First-principles data

Within r2SCAN, MgCdHg2Se4 in I-42m (-0.8% uniaxial strain along [100]) (remark: without LO-TO splitting) is found to have a top zone-centre optical mode of 274 cm⁻¹.
NTeZr2 in P6_3/mmc, no. 194 was studied in PET-MAD-S 1.6 (machine-learned potential), where its formation energy from the elements equals -1.36 eV/atom.
Within LDA, IrNiTiZn in I-4m2, no. 119 is found to have a V/N of 12.8 Å³ per atom.
ZnIn2SiN4 in I-42m was studied in SOGGA (remark: without LO-TO splitting), where its top zone-centre optical mode equals 766 cm⁻¹.
Within optPBE-vdW, CaSn2 in P-3m1, no. 164 (+4.5% strain along the [11-20] axis, no transverse cell relaxation) (remark: doubtful) is found to have an E(ε) − E(0) of 11.22 meV per atom.
Within r2SCAN+rVV10, AgLaSb2 in P4/nmm, no. 129 is found to have a V/N of 26.4 Å³ per atom.
Within rVV10, S5Se3Ti4 in Pm, no. 6 (with the lattice vectors of Zr4S5Se3) (remark: doubtful: a control may not isolate what it is meant to, or may not be quite as described; without LO-TO splitting) is found to have a top zone-centre optical mode of 357 cm⁻¹.
Within rigid-ion Morse (force field), Ca2O3Zn in Pnma, no. 62 is found to have a B_0 of 114 GPa.
Within HLE17, HIOSr in P6_3mc, no. 186 (P = 1.5 GPa) is found to have a calculated lowest direct bandgap of 5.088 eV.
Ba2RuSe6Sr in I4/m, no. 87 was studied in PBEsol, where its formation energy from the elements equals -1.11 eV/atom.
Within r2SCAN, Pd3PtSr2 in R-3m, no. 166 is found to have a cell parameter a of 5.554 Å, a cell length c of 13.55 Å, a ρ_calc of 9.491 g/cc and a ⟨d_NN⟩ of 2.925 Å.
O7Si2SnZr in C2, no. 5 (with the lattice vectors of SnZrGe2O7) was studied in r2SCAN (remark: without LO-TO splitting), where its top zone-centre optical mode equals 948 cm⁻¹.
Within PBEsol, Fe2MnNZn in P4/mmm, no. 123 ((110) biaxial strain, ε = +2%) is found to have a V/N of 10.4 Å³ per atom.
K6O2S in P-31m, no. 162 (P = 3 GPa) was studied in SG4 (remark: without LO-TO splitting), where its top zone-centre optical mode equals 333 cm⁻¹.
LaCu2Ag3 in P6/mmm was studied in r2SCAN+rVV10, where its formation energy from the elements equals -0.09 eV/atom.
Within r2SCAN, CaZn4Se4Te in Imm2 (+4.5% shear strain between [100] and [010]) (remark: without LO-TO splitting) is found to have a top zone-centre optical mode of 278 cm⁻¹.
Within LDA, V4TeSe in Imma is found to have an average DOS within approximately ±0.4 eV of the Fermi level of 0.839 states/eV per atom and a mixing energy relative to V2Se and V2Te in the P4/nmm structure of -4.737 meV per atom.
Within PET-OMat-S (machine-learned potential), LuS3Sc2 in P-3m1, no. 164 is found to have a formation energy from the elements of -1.87 eV/atom.
Within PBEsol, Cl8HfTh in I-4m2, no. 119 ((110) biaxial strain, ε = +1%) is found to have a lowest optical phonon frequency at Γ (imaginary shown as negative) of 33.48 cm⁻¹, a direction-averaged optical dielectric constant of 4.198 and an orientationally averaged refractive index in the long-wavelength limit of 2.049.
Kr in P63/mmc (at 3 GPa) was studied in r2SCAN+D3(BJ), where its lowest optical phonon frequency at Γ (imaginary shown as negative) equals 46.86 cm⁻¹.
Within HSE06, HfO4Sn in Pmmm, no. 47 (with the lattice vectors of SnGeO4) (remark: without LO-TO splitting) is found to have a top zone-centre optical mode of 976 cm⁻¹.
Ac2LaNa3Te6 in C2/m, no. 12 was studied in r2SCAN+D3(BJ) (remark: doubtful), where its electron effective mass equals 0.46 m_e.
fluorite-type CoSi2 in Fm-3m was studied in r2SCAN-L, where its average DOS within approximately ±0.2 eV of the Fermi level equals 0.346 states/eV per atom and its mean carrier speed at the Fermi energy equals 7.406 10⁵ m/s.
GaSb-I ((001) biaxial strain, ε = +2%) was studied in r2SCAN+D4, where its V/N equals 29.1 Å³ per atom.
Within r2SCAN, Mg3Pd6Ag2Au in C2/m (-0.8% biaxial strain in the (001) plane) is found to have a longest Ag bond length in the first coordination shell of 2.959 Å and a lattice strain perpendicular to the (001) planes of 0.583 %.
Within SCAN+rVV10, AlAs2B in Pmm2, no. 25 (+3% (001) biaxial strain, out-of-plane dimension fixed) is found to have an E(ε) − E(0) of 21.84 meV per atom and a direction-averaged in-plane stress σ_ip (positive for tension) of 6.203 GPa.
Within LDA, Hg4MgSTe4 in I-4m2, no. 119 (P = 6 GPa) is found to have a V/N of 28.7 Å³ per atom.
Within WC, AsBeNa in P4/nmm, no. 129 is found to have a m_h* (harmonic average over directions) of 0.270 m_e.
Within HSE06, GeInSb in R-3m, no. 166 is found to have a formation energy from the elements of 0.01 eV/atom.
Within HSE06, AgAsSe2 in R3m, no. 160 (with the lattice vectors of NaAsSe2) is found to have a calculated energy band gap of 0.53 eV. As measured, unstrained AgAsSe2 (rocksalt (B1), Fm-3m) has a band gap of 0.9 eV.
Within r2SCAN+D3(BJ), ilmenite-type MgGeO3 in R-3 is found to have a direction-averaged optical dielectric constant of 3.380, an orientationally averaged refractive index in the long-wavelength limit of 1.838 and a birefringence Δn (n_e − n_o) of -0.081. In experiments on MgGeO3 (phase not stated), the refractive index is 1.741 (at 589 nm, least principal value).
Hf2Rh3Y in P4/mmm, no. 123 was studied in PBEsol, where its lowest optical phonon frequency at Γ (imaginary shown as negative) equals 53.85 cm⁻¹, its ab-plane electron-phonon resistivity at room temperature equals 26.93 μΩ-cm, its phonon resistivity ρ_ph parallel to c at room temperature equals 32.92 μΩ-cm, its electron-phonon coupling strength λ equals 0.579 and its 300 K electron mean free path equals 4.134 nm.